{"formula": "a-SiO2 with a surface OH coverage of 4.1 per nm²", "case": "Mo(CO)6 adsorbed on a full inhibitor layer of butanoic acid (bound by nPrCOOH + OH* → C4H7O2* + H2O; 3.4 per nm²), 1.45 nm² cell", "xc": "rev-vdW-DF2//r²SCAN+rVV10", "remark": "not checked against measurements; one patch of a glass that a learned potential made; the slab has a lower form", "adsorption energy of the intact molecule, negative when bound [eV]": -0.46}